First-principles data

Os on Zn's site in wurtzite ZnO [P63mc] (charge +2) was studied in DFT (r2SCAN) (remark: such values missed their lab check, which had only other elements), where its initial-state Zn 2p binding-energy shift from the perfect crystal (mean over 2 atoms 3.0 Å from the defect's centre) equals 1.02 eV, its initial-state Zn 2p binding-energy shift from the perfect crystal (one atom 3.1 Å from the defect's centre) equals 1.03 eV, its initial-state Zn 2p binding-energy shift from the perfect crystal (one atom 3.4 Å from the defect's centre, the lower in value of 2 sorts there) equals 0.68 eV, its initial-state Zn 2p binding-energy shift from the perfect crystal (mean over 6 atoms 3.4 Å from the defect's centre, the higher in value of 2 sorts there) equals 1.01 eV and its initial-state Zn 2p binding-energy shift from the perfect crystal (one atom 5.3 Å from the defect's centre) equals 1.55 eV.